DFT results

Calculations on an iridium-for-aluminum substitution (IrAl) in GaAl7N8 [No. 8] (alloy with ordered site occupancy, 4b crystallographic site with 4 adjacent nitrogen atoms, 1.89 Å away on average) with HSE06 hybrid DFT (remark: spin-orbit coupling matters here, and is left out; less sure for a partly filled d or f shell; the host's gap may be too narrow) yield a (+2/+1) defect level above the top of the valence band of 1.49 eV, a (+2/+1) defect level below the bottom of the conduction band of 3.74 eV, a (+1/0) defect level above the top of the valence band of 2.19 eV, a (+1/0) defect level below the bottom of the conduction band of 3.04 eV, a (0/-1) defect level above the top of the valence band of 3.17 eV and a (0/-1) defect level below the bottom of the conduction band of 2.06 eV. Calculations on one He atom on free-standing graphene with a four-atom hole (one C and its three neighbours) with rev-vdW-DF2 on r2SCAN+rVV10 geometries (remark: r2SCAN+rVV10 missed its lab check on the few such cases measured; partly strain, at r2SCAN+rVV10's lattice constant) yield a ΔE (free gas → permeation TS) of 0.68 eV and an Ea for membrane permeation (from the physisorbed state) of 0.70 eV. Calculations on a Zn atom (bonded to 4 O; 2.10 Å from the defect) at an O vacancy (charge +2; the missing O was bonded to 1 In, 1 Ga and 1 Zn; nearest metals Ga at 2.1 Å, Zn at 2.1 Å, In at 2.2 Å, Ga at 3.1 Å and Ga at 3.3 Å) in non-crystalline In–Ga–Zn oxide with [In]:[Ga]:[Zn] = 3:2:1 with LAK on r2SCAN geometries (remark: such values missed their lab check; a learned potential made the glass) yield a ⁶⁷Zn quadrupolar coupling constant C_Q of 24.2 MHz. Calculations on NO* on tmm-precovered Ru(0001) (2.9 tmm/nm²) (1.02 nm² cell, tmm: trimethylenemethane) with rev-vdW-DF2 (remark: this method missed its lab check on clean surfaces) yield an adsorption energy, with more negative values meaning stronger binding of -2.84 eV and an E_ads − E_ads(clean surface), positive if weaker of 0.02 eV. Calculations on hydrogen interstitial (H_i) in a-InGaZnO4 quenched at a rate of 3 K/ps (S6 (168-atom structural model)) with HISS + transition-state theory with r2SCAN prefactors (remark: a learned potential made the glass; the activation energy is too high, to judge by measurements) yield an Ea from an Arrhenius fit of the defect diffusivity over 100–400 °C, charge state +1 of 1.46 eV and a log10 D0 (cm²/s), q = +1, 100–400 °C of -1.6. With r2SCAN with HSE06 band edges, we obtain for an erbium-for-aluminum substitution (ErAl) in InAlP2 [No. 115] (chemical potentials referenced to the elemental phases) (remark: the guest's 4f shell is frozen; not checked against measurements) an E_form (EF at midgap) of -0.50 eV and an equilibrium charge state for a mid-gap Fermi level of 0.00 e. Calculations on a potassium-for-indium substitution (KIn) in InAl3As4 [No. 215] (ordered phase of the alloy) with DD-RSH-CAM (remark: not converged with the cell's size; a charge may not be stable) yield a (+2/+1) defect level above the top of the valence band of 0.00 eV and a (+2/+1) defect level below the bottom of the conduction band of 2.25 eV. Calculations on Si2H6* scission to SiH3SiH2* + H* over Ni-terminated δ-phase Ni2Si (100) (lattice axes b < a < c) carrying 5.7 preadsorbed CO per nm² (in-plane cell area 1.05 nm²) with r2SCAN+rVV10//rev-vdW-DF2 (remark: not checked against measurements; an adsorbate has partly split; it may split as it lands; the layer rearranges into a higher form than its reference, and a lower one may exist) yield a ΔrE for separately adsorbed species of -0.30 eV.